With r2SCAN, we obtain for the (001) face of HfZr3O8 (hafnium zirconium oxide) (Immm) (film thickness 6.9 Å) an ionization potential of 7.70 eV.
Calculations on the (100) surface of Pt2Mo-type VNi2 (Immm) (6.3 Å film) with PET-OMAD-S (machine-learned potential) yield a surface energy of 2.92 J/m².
Calculations on the (11-20) surface of Sn5C4Ge (R3m) (3.7 Å film) with LDA yield an electron affinity of 4.41 eV.
With PBE, we obtain for Bi_Se (site 5 of 6) in W3MoS2Se6 (Pm) (1-in-12 replacement) (remark: doubtful: the moment doesn't fit the electron count, so bands are partly filled on this k-mesh) a net spin moment of the cell of 0.750 μB and a largest spin moment on one atom of 0.188 μB.